Simulation summary

| Crystal | Space group | Functional | W 5d partial density of states at the Fermi level per eV per W atom | Pd 4d partial density of states at the Fermi level per eV per Pd atom | Cu 3d partial density of states at the Fermi level per eV per Cu atom |
|---|---|---|---|---|---|
| tetragonal WPd5Cu4 | No. 123 | r2SCAN | 0.99 | 0.41 | 0.21 |